r2SCAN run on Hg2ZnTe3 (space group Cc), (010) surface, 13.5 Å film finished: computed lowest direct bandgap = 0.905 eV
r2SCAN run on CaV2O5 (space group P21/m) finished: largest on-site spin moment = 0.768 μ_B
PBEsol run on PdNiCu4 (space group P4/mmm) finished: ΔE_f = -0.02 eV/atom
r2SCAN run on CoPt2Ni (space group Pmm2), V_Pt× (next to 4 Co, 2 Ni and 6 Pt), 32-atom simulation cell finished: density of states within about 0.4 eV of the Fermi energy = 0.942 states/eV per atom, spin polarisation in the vicinity of the Fermi level = -61.84 %, total spin moment m_s of the cell = 28.68 μ_B, largest on-site spin moment = 2.228 μ_B
r2SCAN run on CuGeP2 (space group I-42d), (110) surface plane, t_film = 7.5 Å finished: ⟨d_NN⟩ = 2.236 Å, film thickness t from the outermost nuclear positions = 6.032 Å, closest atom–atom distance = 2.185 Å
PBEsol run on Ca4BiTe2I (space group I4/mmm), I_Ca× (next to 2 Bi, 2 I and 2 Te), 32-atom simulation cell finished: mean outward displacement of first-shell atoms from the defect site = 0.204 Å, max. displacement of host atoms = 0.801 Å
r2SCAN+rVV10 run on Laves phase RbBi2, Pb_Bi, 1-in-16 replacement (remark: doubtful: it includes the strain energy of another functional's geometry) finished: substitutional energy = 0.42 eV
PET-OMat-S (machine-learned potential) run on In3Ga2P3Sb2 (space group Cm) finished: modulus of rigidity (Hill average) = 29.06 GPa, E_VRH = 73.28 GPa, VRH Poisson's ratio = 0.261, empirically estimated Vickers hardness = 4.388 GPa, longitudinal wave speed c_L in a polycrystal = 4.265 km/s, speed of sound (shear waves, polycrystal) = 2.425 km/s
PBEsol run on CoSi4 (space group P3121), Ni substituting for Co, 1 in 6 finished: substitutional energy = 0.64 eV
r2SCAN+SOC run on Zr2NbBi (space group P4/mmm), (110) surface plane, t_film = 7.8 Å finished: density of states within about 0.2 eV of the Fermi energy = 1.074 states/eV per atom
r2SCAN run on Sc4IrNi2 (space group R-3m), V_Sc× (7-fold site), 28-atom supercell, elemental reference states finished: E_form = 3.18 eV
r2SCAN run on Cd2HgS3 (space group P63mc) finished: unit-cell parameter a = 4.176 Å, c lattice constant = 20.36 Å
r2SCAN run on Ti2Rh9Cu (space group P4/mmm), neutral Cu vacancy, 48-atom cell finished: density of states within about 0.4 eV of the Fermi energy = 0.882 states/eV per atom
HSE06 run on Ba2Sr8Mg (space group C2/m), (110) surface plane, t_film = 18.2 Å finished: vacuum work function = 2.38 eV
r2SCAN+D4+SOC run on BaAlSiF (space group P4/nmm), (100) surface, 16.8 Å film finished: vacuum work function = 3.20 eV
PBEsol run on CaNiSi3 (space group I4mm), V_Si× (4-fold site), 25-atom simulation cell finished: density of states within about 0.4 eV of the Fermi energy = 0.329 states/eV per atom